Computed values

According to r2SCAN+rVV10, the reaction F* + H* → HF(g) (recombinative desorption) at two neighbouring atoms of a step's edge (C-F and C-H) on H-precovered 4H-SiC(0001) surface with bilayer steps, bare only where the reaction needs open sites (lateral cell area of 2.62 nm²) (remark: other bonds change too; the surface rearranged as it relaxed) has a transition-state interatomic distance of the F–H bond made in the reaction of 1.23 Å, a TS bond length of the C–H bond that is cleaved of 1.32 Å, a TS bond length of the C–F bond that is cleaved of 2.84 Å and a lower bound on the imaginary frequency of the transition state of 1421 cm-1.
According to r2SCAN+rVV10, the etch step HF(g) → F (on 1 Ru) + H (on 1 O) (HF splitting its H-F bond, starting over Ru and O) on Ru(0001), with a quarter layer of O in hcp hollows (2×2) (A = 1.01 nm² per surface cell) has a F-H separation at the saddle point (bond broken in the reaction) of 1.24 Å and a lower bound on the imaginary frequency of the transition state of 691 cm-1.
According to r2SCAN+rVV10, the reaction F* + H* → HF(g) (recombinative desorption) at neighbouring atoms of two dimers in one row (Si-F and Si-H) on otherwise bare Si(001)-(2×1) (lateral cell area of 2.36 nm²) has a transition-state interatomic distance of the F–H bond made in the reaction of 1.07 Å, a TS bond length of the Si–H bond that is cleaved of 2.08 Å, a TS bond length of the Si–F bond that is cleaved of 1.96 Å and a lower bound on the imaginary frequency of the transition state of 280 cm-1.
According to r2SCAN+rVV10, the etch step HF(g) → F (on 1 Mo) + H (on 2 Mo) (HF splitting its H-F bond, starting over Mo and S) on monolayer MoS2, with one top S in 16 missing (1.40 nm² slab model) has a scissile F–H bond length in the transition structure of 1.18 Å and a lower bound on the imaginary frequency of the transition state of 777 cm-1.